{"compound": "β-silicon nitride", "system": "O(N)–Hf(Si) pair, charge 0, spin 1/2, on the N site with 3 Si at a mean 1.73 Å, about Cs symmetry, nucleus: Hf with 4 N at 1.99 to 2.61 Å and 1 O at 2.08 Å, part of the defect and with the most spin", "method": "hybrid DFT (HSE06)", "remark": "hardly checked against measurements for such a metal; this charge is never the stable one; the orbital term is left out, and may be large; the isotropic part lacks core polarization", "hafnium-177 hyperfine interaction tensor eigenvalue closest to zero [MHz]": -13.7, "¹⁷⁷Hf A-tensor eigenvalue of intermediate magnitude [MHz]": -18.5, "principal component of A(¹⁷⁷Hf) with the largest absolute value [MHz]": 22.3}
{"compound": "α-gallium nitride", "system": "O(N)–Mn(Ga) pair, charge +1, spin 2, about Cs symmetry, nucleus: N with 1 Mn at 1.93 Å and 3 Ga at 1.97 to 1.98 Å, 1.93 Å from the atom with the most spin", "method": "PBEsol on HSE06 geometries", "isotropic hyperfine parameter A_iso of ¹⁴N [MHz]": -1.90, "¹⁴N anisotropic hyperfine constant b (A∥ = a + 2b) [MHz]": -1.06, "¹⁴N nuclear quadrupole coupling constant [MHz]": 0.75, "spin-up minus spin-down electron count in the atom's Voronoi cell [electrons]": 0.001}
{"compound": "magnesium aluminate (MgAl₂O₄)", "space_group": "#227", "system": "cleavage along the (100) plane, spinel, separation between atomic planes spaced 0.90 Å, one face terminated by O, the other by Mg", "method": "DFT (r2SCAN)", "unrelaxed E_sep (opening δ = 1.4 Å) [J/m^2]": 3.603, "unrelaxed E_sep (opening δ = 1.9 Å) [J/m^2]": 4.407, "unrelaxed E_sep (opening δ = 2.6 Å) [J/m^2]": 5.149, "unrelaxed E_sep (opening δ = 3.6 Å) [J/m^2]": 5.524}
{"compound": "Sc in place of one W atom in the top plane of the W(100) surface", "method": "rev-vdW-DF2", "z(Sc) − z(top atoms of clean surface) [Å]": 0.42, "off-center displacement of Sc [Å]": 0.52, "d_min(Sc–W) [Å]": 2.90, "partial charge on Sc from Bader analysis [e]": 1.27, "maximum host-atom displacement Δr_max [Å]": 0.18}
{"compound": "cubic boron arsenide", "system": "Bi(B), spin state with total moment 1 μB for defect charge +1 and 0 μB for defect charge 0", "method": "HISS", "remark": "such values missed their lab check", "energy released on relaxing charge state +1 from the equilibrium geometry of charge state 0 to its own [eV]": 0.27, "Huang-Rhys parameter for charge state +1, from the relaxed geometry of charge state 0": 27, "effective vibrational energy ħΩ of the charge +1 state along the +1/0 configuration coordinate [meV]": 10, "energy released on relaxing charge state 0 from the equilibrium geometry of charge state +1 to its own [eV]": 0.13, "Huang-Rhys parameter for charge state 0, from the relaxed geometry of charge state +1": 12, "effective vibrational energy ħΩ of the charge 0 state along the +1/0 configuration coordinate [meV]": 11}
{"compound": "ZrSi2", "space_group": "Cmcm", "system": "C49 structure, axes c < a < b, in tension along [100], other stresses relaxed", "method": "DFT (r2SCAN)", "tensile stress (true) at 1% extension [GPa]": 2.00, "tensile stress (true) at 2.5% extension [GPa]": 4.82, "tensile stress (true) at 5% extension [GPa]": 9.22, "tensile stress (true) at 7.5% extension [GPa]": 13.2}
{"compound": "alpha-Al2O3", "space_group": "R-3c", "system": "As on O's site, net spin 1 μB at charge +4 and 0 μB at charge +3", "method": "hybrid DFT (HSE06)", "remark": "it has rearranged away from the named sites; an unsure charge correction", "transition level ε(4+/3+) measured from the VBM [eV]": 3.00, "transition level ε(4+/3+) measured down from the CBM [eV]": 5.11}
{"compound": "isolated W adatom on Cu(100) with 25% Ge in the top layer", "method": "r²SCAN+rVV10", "remark": "this method missed its lab check on metal adatoms; functionals disagree on its spin; the added element's arrangement is assumed; one such structure, met by chance", "Ead from the free atom, after surface incorporation or rearrangement [eV]": -5.879}
{"compound": "IGZO (InGaZnO₄)", "space_group": "#10", "system": "Zn(Ga)–Li(Zn) pair, Ga and Zn ordered in rows, charge +1, spin 3/2, about C1 symmetry, nucleus: O with 1 Ga at 1.91 Å, 1 Li at 1.97 Å and 1 Zn at 2.03 Å, with the most spin", "method": "hybrid DFT (HSE06)", "Np↑ − Np↓ in the atom's PAW sphere [electrons]": 0.674}
{"compound": "adsorbate-free Ir (111) facet", "system": "O atom (bonded to 3 Ir of the surface; one of 2 alike) of the adsorbed product of the step O2 → O* + O* (O2 dissociates at its O-O bond), adsorbed at an areal density of 0.98/nm²", "method": "r²SCAN ΔSCF on r²SCAN+rVV10 geometries", "remark": "not checked against measurements; the product may have lower forms", "shift in O 1s core ionisation energy (binding energy plus adsorbate-free surface work function) relative to oxygen attached to 2 H in H₂O gas [eV]": -4.26, "initial-state O 1s binding energy shift (vs. O bound to 2 H in gaseous H₂O, work function of the adsorbate-free surface added) [eV]": 2.38, "final-state (FS) term of the O 1s CLS (ref. O bound to 2 H in H₂O gas, adsorbate-free surface WF added) [eV]": -6.64}
{"compound": "bare monoclinic-phase HfO₂ (001) substrate", "system": "surface Hf atom (bonded to 4 O, and to 2 Cl of the adsorbate; 0.5 Å below the adsorbate-free surface's top heavy atom) beside intact adsorbed Cl2, adsorbed at an areal density of 0.95/nm²", "method": "HSE06 ΔSCF on r²SCAN+rVV10 geometries", "remark": "its lab check passed, but had no case like this; the surface is metastable, as it has a lower form; partly dissociated, with a bond stretched by over 18%; at best metastable, as a reacted form is lower; a bond of the surface opens; less sure for a transition metal in a compound", "Hf 4f7/2 CLS relative to the substrate component [eV]": 0.19}
{"compound": "intermediate of the gas-phase protolysis Ru(dmpd)2 + HI → Ru(dmpd)I + Hdmpd", "system": "singlet, whose only reacting bonds are the old Ru-C and the new H-C; Hdmpd: 2,4-dimethyl-1,3-pentadiene, dmpd: 2,4-dimethylpentadienyl", "method": "r²SCAN-D4//ωB97X-D3(BJ)", "remark": "not checked against measurements", "ΔH(298 K) relative to separated reactants [kJ mol⁻¹]": -4.7}
{"compound": "4H-silicon carbide", "system": "Ge(Si)–F(C) pair, 4H polytype, charge -1, on the C site with 4 Si at 1.88 to 1.90 Å and the Si site with 4 C at 1.88 to 1.89 Å, atom: Ge with 3 C at 1.95 to 2.06 Å and 1 F at 2.48 Å, part of the defect", "method": "HSE06 ΔSCF on r²SCAN geometries", "remark": "such values missed their lab check", "Ge 2p core-level binding energy shift relative to substitutional Ge on the Si site in charge state 0 [eV]": -0.89}
{"compound": "OH-terminated m-ZrO₂(1̄11) (4.5 bridging OH nm⁻²)", "system": "N atom (bonded to 2 C and Ta; one of 5 alike) of intact adsorbed Ta(NMe2)5, adsorbed at an areal density of 0.75/nm²", "method": "PBEsol ΔSCF on r²SCAN+rVV10 geometries", "remark": "its lab check passed, but had no case like this; at best metastable, as a reacted form is lower; a bond of the surface opens", "N 1s BE (vs. E_vac of the adsorbate-free surface, one-point calibration to experiment) [eV]": 401.86}
{"compound": "W occupying the Al site at the (211) twin boundary in θ-CuAl₂", "system": "1.36 solute atoms/nm²", "method": "LAK + Landauer transport", "remark": "the same calculation in r2SCAN missed its lab check on pure metals' clean boundaries; may include another fault beside the boundary; may not be converged", "segregation-induced change in GB specific resistance [fΩ m²]": 0.099, "AR [fΩ m²]": 1.05, "average reflection probability R [%]": 49.4, "area-normalised Landauer conductance, G/A [×10¹⁵ S/m²]": 0.4719}
{"compound": "galena (lead sulfide)", "system": "Hᵢ", "method": "DD-RSH-CAM", "remark": "this method missed its lab check", "maximum stable charge state, q_max [e]": 1, "lowest stable charge state q [e]": 0.00}